BEEF-vdW on rescaled rev-vdW-DF2 geometries gives subsurface interstitial F under the N-terminated ε-TaN(10-11) surface (fluorine overlayer of 9.5 atoms/nm² (8 per cell), most loosely bound atom at its most stable interstitial site within a depth of 2.15 Å, others left adsorbed) (remark: the same calculation in rev-vdW-DF2 missed its lab check on pure metals; metastable, as a structure with another adatom moved lies lower) a relative energy vs. surface F of 2.89 eV.
hybrid DFT (HSE06) predicts that the complex formed by hydrogen at an interstitial site and carbon incorporated on the boron sublattice in c-BN (charge +1, spin 1/2, about C3v symmetry, nucleus: N with 1 C at 1.44 Å and 3 B at 1.57 to 1.62 Å, 1.44 Å from the atom with the most spin, mean of 3 alike) has a p-projected spin magnetization within the atom's PAW sphere of 0.008 electrons.
r2SCAN+rVV10 with HSE06 band edges predicts that cobalt incorporated on the hafnium sublattice in 1T-HfS2 (chemical potentials referenced to the elemental phases) (remark: not checked against measurements) has a formation energy ΔEf with the Fermi level at the center of the bandgap of 5.22 eV and a thermodynamically stable charge state at EF = E_VBM + Eg/2 of -1 e.
ωB97M-V//ωB97X-D3(BJ) gives the gas-phase reaction CoCp(CO)2 + Si(OCH3)(OSiH3)3 → Co(CH3O)(CO)2 + Si(OSiH3)3(cyclo[CHCHCHCHCH]) (second reactant: a molecular model of a methoxy group; surface modeled: silica) (remark: not checked against measurements) an enthalpy of the singlet transition state for step 1 of 2 relative to the separated reactants at 298 K of 180.6 kJ mol⁻¹.
DFT (r2SCAN) predicts that diffusion of the Al_Ag-V_Ag complex in Ag in Fm-3m (path: the lowest for long-range travel) (remark: a rival form or path lies close; the same calculation in PBEsol missed its lab check) has a lowest principal value of the elastic dipole difference, saddle point minus orientation-averaged ground state (positive = expansive) of -0.1 eV, a middle principal value of the elastic dipole difference between the transition state and the orientational average of the ground state, positive for expansion of 0.3 eV and a max. principal value of the migration dipole tensor, transition state minus orientational average of the ground state (> 0 for expansion) of 4.6 eV.
DFT (r2SCAN) predicts that RuO2 in P42/mnm (rutile-type structure, in shear on (001) along [010], other stresses relaxed) has a minimum phonon frequency over q-points commensurate with a small supercell at a shear strain of 31.5% (excluding acoustic modes at Γ, imaginary given as negative) of 1.87 THz.
hybrid DFT (HSE06) predicts that the aluminum self-interstitial in wurtzite AlN (net magnetization 0 μB (q = +1), 1 μB (q = 0)) (remark: such values missed their lab check) has a free-to-bound emission linewidth at 0 K (hole capture in charge state 0) of 0.51 eV.
DFT-PBEsol predicts that P substituting for Sc at the coincidence interface of Al3Sc(111) with Si-terminated 3C-SiC(111) (one solute atom per 1.16 nm², matched at 4:13 surface cells, rotated by 13.9°, SiC strained by 4.1% and 4.1%) (remark: the same calculation in r2SCAN missed its lab check; an idealized interface, with no sites tried inside the SiC; the conductor would break within itself first; includes a transfer of charge that parted faces wouldn't have) has a change in Griffith work of interfacial separation per solute atom (Rice-Wang, negative if embrittling), solute on the SiC fracture surface of -0.23 eV.
optB88-vdW//rev-vdW-DF2 gives Al(CH3)3 adsorbed on Al-terminated RuAl(100) precovered with 11.2 CO per nm² (1.07 nm² cell) (remark: the same calculation in rev-vdW-DF2 missed its lab check on clean surfaces; it may split as it lands; it binds differently on the clean surface) an adsorption energy difference from the bare surface (positive if weaker) of 1.01 eV.
DD-PBE0 on HSE06 geometries gives the complex formed by titanium incorporated on the silicon sublattice and aluminum incorporated on the silicon sublattice in beta-Si3N4 in P63/m (charge 0, spin 1/2, about C1 symmetry, nucleus: N with 2 Si at 1.77 Å and 1 Al at 1.90 Å, with the most spin) an isotropic ¹⁴N hfcc of 24.1 MHz, an axial part b of the ¹⁴N hyperfine interaction (A∥ = a_iso + 2b) of 34.3 MHz, a ¹⁴N nuclear quadrupole coupling constant of 3.99 MHz and a Voronoi atomic spin population ρ of 0.691 electrons.
r2SCAN+rVV10 with PBEsol's Born charges and ε∞ predicts that a perovskite CaTiO3 supercell of 8 formula units with 2 Ca replaced by Nd and another 1 Ca removed (energetically lowest arrangement found, zero-stress geometry, Pmm2, pseudocubic a ≤ b ≤ c, monodomain at 0 K, strain-clamped) (remark: this method missed its lab check; the perovskite cell's tilts and polarity may come from its cation order; a very soft mode makes the permittivity uncertain along one axis; the cell is polar, so this may be a frozen ferroelectric's response; r2SCAN+rVV10 overestimates undoped CaTiO3's permittivity) has an orientationally averaged static dielectric constant of 108, a static dielectric constant along a of 169, a static κ along the b axis of 105 and a c-axis static κ of 50.9.
r2SCAN ΔSCF on r2SCAN+rVV10 geometries gives a Cl atom (in Cl3Si; bonded to Si) of the adsorbed product of the step SiCl4 → SiCl3* + Cl* on clean Co(0001) (coverage 1.19 × 10¹⁴ cm⁻²) (remark: not checked against measurements; the product may have lower forms) a Cl 2p3/2 binding energy shift relative to Cl bonded to Si in gas-phase SiCl4 (work function of the adsorbate-free surface added) of -2.80 eV, a Cl 2p3/2 BE shift, initial-state part (adsorbate-free surface WF added, reference: Cl bonded to Si in gas-phase SiCl4) of -0.49 eV and a Cl 2p3/2 BE shift due to final-state effects, referenced to Cl bound to Si in SiCl4 vapor (WF of the adsorbate-free surface added to the BE) of -2.31 eV.
DFT (r2SCAN) predicts that an O atom (bonded to 3 Ga; 2.75 Å from the defect) at an O vacancy holding one H (charge -1; as H on metal; the missing O was bonded to 2 Ga and 1 Zn; nearest metals Ga at 1.7 Å, Ga at 2.0 Å, Zn at 2.2 Å, Ga at 3.6 Å and Ga at 3.6 Å) in amorphous ternary oxide containing gallium and zinc in a mole ratio of 1 to 1 (remark: such values missed their lab check; a learned potential made the glass; metals trap two of the electrons) has a nuclear quadrupole coupling constant C_Q of ¹⁷O of 5.43 MHz and an electric-field-gradient (EFG) asymmetry η of 0.37.
hybrid DFT (HSE06) predicts that the complex formed by substitutional indium and substitutional gold in c-Si (charge 0, spin 1, about C3v symmetry, nucleus: Si with 4 Si at 2.34 to 2.36 Å, 3.93 Å from the atom with the most spin, mean of 6 alike) (remark: the ground state is unsure; the isotropic part lacks core polarization) has a ²⁹Si A-tensor principal component of least magnitude of -0.82 MHz, an intermediate-magnitude principal value of the ²⁹Si hyperfine tensor of -1.00 MHz and a ²⁹Si A-tensor eigenvalue of greatest magnitude of -6.62 MHz.
transition-state theory on HSE06-D3(BJ)//r2SCAN+rVV10 with a ωB97M-V cluster correction gives the reaction O-SiH2(NEt2)* + H2O2 → O-SiH2(OOH)* + HNEt2 (co-reactant's ligand exchange; following O-H* + SiH2(NEt2)2 → O-SiH2(NEt2)* + HNEt2; the grafted Si is bonded to one O of the surface) on α-cristobalite SiO2(101) with 4.9 single silanols per nm² (1.63 nm² cell) (remark: r2SCAN+rVV10 missed its lab check on barriers; other bonds change too) a log10 of the barrier-crossing rate in s⁻¹ per vacant site from the gas phase at 100 °C and 1 Torr of 3.2, a log10 of the barrier-crossing rate in s⁻¹ per vacant site from the gas phase at 200 °C and 1 Torr of 2.8, a log10 of the barrier-crossing rate in s⁻¹ per vacant site from the gas phase at 300 °C and 1 Torr of 2.6, a log10 of the barrier-crossing rate in s⁻¹ per vacant site from the gas phase at 400 °C and 1 Torr of 2.5, a log10 surface reaction rate constant (s⁻¹, from the adsorbed state, 100 °C) of 6.9 and a log10 surface reaction rate constant (s⁻¹, from the adsorbed state, 200 °C) of 8.1.
rev-vdW-DF2 gives (CH3)3CNH2 on I-precovered Mo(110) (5.3 I/nm²) (in-plane cell area 1.12 nm²) a net adsorbate charge (Bader partitioning of the electron density) of -0.01 e, a change in surface work function after adsorption of -0.45 eV and a highest harmonic vibrational frequency of the adsorbate of 3309 cm-1.